DFT results

- GaN(10-10) with Ga–F and N–H capping, one per top atom, after 6.1 N per nm² have each given way to 3 F, A = 0.99 nm² per surface cell: r2SCAN+rVV10 mean Bader charge (added F bonded to 2 Ga) -0.76 e, mean F-Ga bond length (added F bonded to 2 Ga) 1.954 Å
- antipolar orthorhombic (Pbca) ZrO2 with Mg on 3.12% of the cation sites and Nb on 6.25% of the cation sites, stress-free, one quasi-random Zr29Nb2MgO64 cell: r2SCAN+rVV10 effective coordination number of Nb 6.6, mean bond length of Nb 2.049 Å, effective coordination number of Zr 6.8, mean bond length of Zr 2.147 Å, effective coordination number of Mg 6.6, mean bond length of Mg 2.181 Å
- substitutionally F-doped Zn2SnO4 (P4122) (6.25% of O sites, 3.1×10²¹ cm⁻³), periodic array of neutral dopants, site beside 3 Zn and 1 Sn, at the undoped r2SCAN lattice, site symmetry 1: r²SCAN (remark: not checked against measurements; another form is close in energy, and other methods may prefer it) lattice strain along c if the cell were freed 0.890 %, lattice strain perpendicular to c if the cell were freed 0.656 %, linear lattice strain per dopant density 2.38 Å³, theoretical change in the band gap from the dopants' lattice strain alone -0.096 eV
- beta-Si3N4, phosphorus replacing silicon adjacent to titanium replacing silicon (P_Si–Ti_Si), charge 0, spin 1/2, about C1 symmetry, nucleus: Si with 4 N at 1.68 to 1.76 Å, 2.99 Å from the atom with the most spin: DD-PBE0 on HSE06 geometries net spin on the atom (in its Voronoi cell) 0.013 electrons
- gas-phase abstraction reaction Ru(C4H6)(PhEt) + O → Ru(cyclo[C(CHCH3)CHCHCHCHCH])(CH2CHCHCH2) + OH, PhEt: ethylbenzene: transition-state theory with Eckart tunneling on ωB97M-V//ωB97X-D3(BJ) (ωB97X-V for some structures) (remark: not checked against measurements; in ωB97M-V at 300 °C it's limited by collisions, so only an upper bound; overstated, as the saddle lies below the reactants; the pair may be trapped as a complex) log10 of the reaction probability per collision (100 °C, high-pressure limit) 0.0, log10 of the reaction probability per collision (200 °C, high-pressure limit) 0.0, log10 of the reaction probability per collision (300 °C, high-pressure limit) 0.0, log10 of the reaction probability per collision (400 °C, high-pressure limit) 0.0
- Ga at the As site near the cation-terminated In0.5Ga0.5As(001) interface with Al2O3 on top, depth 5.0 Å into In0.5Ga0.5As from interface 1 (top cation-terminated In0.5Ga0.5As(001)/Al2O3 interface), bonded to 2 Ga and 2 In: HSE (remark: one site in one model; this method missed its lab check) effective correlation energy U (charge -1) 0.33 eV
- TiSi2 (space group No. 63), platinum replacing silicon (Pt_Si), lowest of the nonequivalent sites, elemental-reference or zero-vacancy-energy bounds for the rich limits, equilibrium with other compounds disregarded: optB86b-vdW on r2SCAN geometries (remark: not checked against measurements) solution energy (Ti-rich, Pt from bulk Pt) -1.73 eV, solution energy (Si-rich, Pt from bulk Pt) -0.88 eV
- In-Zn-O in the amorphous phase (In:Zn at. ratio 1:3), Zn atom (bonded to 4 O; 2.61 Å from the defect) at interstitial H (charge -1; as a hydroxyl; nearest metals Zn at 2.5 Å, Zn at 2.6 Å, Zn at 2.7 Å, Zn at 2.7 Å and In at 2.9 Å): LAK on r2SCAN geometries (remark: such values missed their lab check; a learned potential made the glass; it may ionize in a larger cell; metals trap two of the electrons, and in HSE06 such forms are almost never as stable as charge +1; includes a lasting rearrangement of the glass) quadrupole coupling C_Q of ⁶⁷Zn 28.4 MHz
- ZrSi2 (space group No. 63), tungsten replacing silicon (W_Si), lowest-energy inequivalent site: optB86b-vdW on r2SCAN geometries (remark: not checked against measurements) solution energy (against bulk W and bulk Si) 2.41 eV
- one In atom on free-standing pristine monolayer WSe2 in the 1H phase, under 2% biaxial tension, in its adsorbed configuration: r2SCAN+rVV10 Bader charge of In 0.67 e, shortest In-Se distance 2.97 Å
- 4H-SiC (space group No. 186), aluminum replacing silicon adjacent to beryllium replacing silicon (Al_Si–Be_Si), 4H polytype, charge -1, spin 1, on the hexagonal site of Si and the hexagonal site of Si, about C1 symmetry, nucleus: C with 3 Si at 1.86 to 1.87 Å, with the most spin: PBEsol on HSE06 geometries (remark: the ground state is unsure) isotropic ¹³C hyperfine coupling a 17.8 MHz, axial ¹³C hyperfine coupling b (A∥ = a + 2b) 15.6 MHz, net spin on the atom (in its Voronoi cell) 0.351 electrons
- GaAs, carbon replacing arsenic adjacent to a missing arsenic atom (C_As–V_As), defect charge -1, electron spin 1/2, point symmetry ~C1: DD-PBE0 on HSE06 geometries (remark: this charge is never the stable one) net spin on all the As atoms 0.35 electrons, net spin on all the C atoms 0.00 electrons, net spin on all the Ga atoms 0.65 electrons
- hydroxylated wurtzite ZnO(0001), with 5.6 bridging OH per nm², surface O atom (bonded to 2 Zn, and to Sn of the adsorbate; 0.2 Å above the adsorbate-free surface's top heavy atom) beside the adsorbed product of the step O-SnMe3* + H2O → O-SnMe2(OH)* + CH4 (earlier: SnMe4 binds at O-H and loses Me as CH4), coverage 0.92 per nm²: r2SCAN+rVV10 (remark: the slab has an unscreened polarization field; the product may have lower forms) shortest bond length O-Zn 2.05 Å, longest bond length O-Zn 2.06 Å, bond length O-Sn (to the adsorbate) 1.95 Å
- In-Ga-O in the amorphous phase (In:Ga at. ratio 2:1), In atom (bonded to 5 O; 3.63 Å from the defect) at interstitial H (charge -1; as H on metal; nearest metals In at 1.8 Å, In at 2.0 Å, Ga at 2.7 Å, In at 3.5 Å and In at 3.6 Å): LAK on r2SCAN geometries (remark: such values missed their lab check, which had only other elements; a learned potential made the glass; usually not the lowest form at this charge; includes a lasting rearrangement of the glass; the sign means little, as η is near 1) quadrupole coupling C_Q of ¹¹⁵In 262 MHz
- the reaction CH3CH2I* → CH3CHI* + H* on Rh(111) precovered with 1.9 acac per nm², 1.57 nm² cell, acac: acetylacetonate: harmonic transition-state theory on r2SCAN+rVV10//rev-vdW-DF2 (remark: the same calculation in rev-vdW-DF2 missed its lab check on clean surfaces' barriers; any barrier to entering the layer is left out; the slab's lower magnetic state isn't used) log10 of the reaction probability per collision from the gas (300 °C, if the layer doesn't block it) 0.0
- regular C-O bond near the SiO2/4H-SiC(1-100) interface, 0.4 Å into the amorphous SiO2 from interface 1, total charge 0, reaction: C-O + H2O → C-OH + H-O: r²SCAN (remark: one path at one site in one model; may include a change elsewhere in the stack; the reactants have a lower arrangement; not checked against measurements) energy of the initial state relative to the neutral site alone and H2O in the gas 0.39 eV
- reaction SiH3CH3* → CH3* + SiH3* on Ni-terminated δ-Ni2Si(100) (axes b < a < c) precovered with 5.7 CO per nm², lateral cell area: 1.05 nm²: r2SCAN+rVV10//rev-vdW-DF2 (remark: the same calculation in rev-vdW-DF2 missed its lab check on clean surfaces' barriers; the layer rearranges into a higher form than its reference, and a lower one may exist; only an estimate, as no saddle converged) activation barrier from the adsorbed reactant 1.85 eV, reverse activation barrier from the separately adsorbed products 1.55 eV, energy of the transition state relative to the gas-phase reactant 0.22 eV
- a free-standing (100) film of 6 cation layers cut from polar orthorhombic (Pca21) ZrO2, polar axis c, 1×2 cell, bare, doped with 1 Sn for Zr per 51 Å² cell, dopants in the second cation layer: PBEsol on r2SCAN+rVV10 geometries (remark: not checked against measurements) solution energy (taking up rutile SnO2 and giving off monoclinic ZrO2) 0.181 eV per Sn, change on doping in the vacuum-level step (face near the dopants minus far face) 0.18 eV
- bilayer of α-In2Se3-type Al2Te3 (fourfold side down) in AbBcA CbBaC stacking, anion positions in capital letters, lowest atomic plane first: optB86b-vdW (remark: not checked against measurements; rough, as the gap is nearly or fully closed) valence band maximum relative to the vacuum above -5.666 eV, conduction band minimum relative to the vacuum above -5.646 eV
- bare MgO(100), C atom (in C4F5; bonded to 2 F and C) of reacted hexafluorobutadiene (split into C4F5 (on Mg and O) and F (on Mg)), coverage 0.71 per nm²: HSE06 ΔSCF on r2SCAN+rVV10 geometries (remark: its lab check passed, but had no case like this; other products may be lower; less sure, as electrons probably drifted into a level that the hole pulls down) core-level C 1s binding energy (from the vacuum level of the adsorbate-free surface, calibrated to one measured line) 294.60 eV
- epi-Si0.5Ge0.5 on (001) Si with no strain relaxation, Ge atom (bonded to 2 Ge at 2.46 Å and 1 Si at 2.46 Å; 2.0 Å from the defect's centre; 6.5 Å into the Si0.5Ge0.5 from the interface) at a Ge vacancy (charge -1; spin moment 1 μB; 7.8 Å into the Si0.5Ge0.5 from the interface) in a stack: PBEsol ΔSCF on HSE06 geometries (remark: atoms' shifts narrowly missed their lab check; one small model of the interface) initial-state part of the Ge 2p shift (relative to the same atom without the defect) -0.51 eV, final-state (screening) part of the Ge 2p shift (relative to the same atom without the defect) -0.18 eV
- TaN (space group No. 189), rhenium diffusing by the vacancy mechanism, substitutional on the Ta site, paired with V_Ta: r²SCAN Bader charge of Re (in the lowest state) 0.47 e, magnetic moment of Re (in the lowest state) 0 μB, relaxation volume (in the lowest state) -5.6 Å³, shortest Re-N distance (in the lowest state) 1.98 Å
- C2H5* on Ir(111) bearing 2.5 pre-adsorbed N,N′-dimethylacetamidinate (Me-amd) ligands per nm², 1.61 nm² cell, Me-amd: N,N'-dimethylacetamidinate: RPBE//rev-vdW-DF2 (remark: the same calculation in rev-vdW-DF2 missed its lab check on clean surfaces; the clean surface's cell may differ in width) change in adsorption energy from the clean surface (positive if weaker) 0.44 eV
- hydroxyl-terminated α-Al2O3(0001) at a bridging OH coverage of 15.3 nm⁻², surface O atom (bonded to H and 2 Al, and to Al of the adsorbate; 0.1 Å above the adsorbate-free surface's top heavy atom; one of 2 alike) beside the adsorbed product of the step O-H* + AlBr3 → O-AlBr2* + HBr, adsorbate coverage of 0.73 per nm²: r2SCAN on r2SCAN+rVV10 geometries (remark: the product may have lower forms) Bader charge of O (ground state) -1.54 e, Bader charge of O (with the core hole, counting its charge) -0.95 e